Computed values

We ran CCSD(T)//ωB97X-D3(BJ) on the gas-phase dissociation Sn(nBu)Cl2 → Sn(nBu)Cl + Cl (remark: not checked against measurements) and found that its bond dissociation energy (BDE) at 0 K is 2.49 eV.